We ran r²SCAN ΔSCF on HSE06 geometries on a Si atom (bonded to 1 H at 1.70 Å and 4 Si at 2.33 to 2.54 Å; bonded to the added H; 6.8 Å into the Si from the interface) at interstitial H (charge -1; 8.2 Å into the Si from the interface) in a stack of Si(110)–SiO$_2$ interface (remark: atoms' shifts narrowly missed their lab check; one small model of the interface; the frozen core made Si's shifts 12% too large in test molecules) and found that its ΔBE(Si 2p) vs. the interior mean of defect-free Si is -0.46 eV.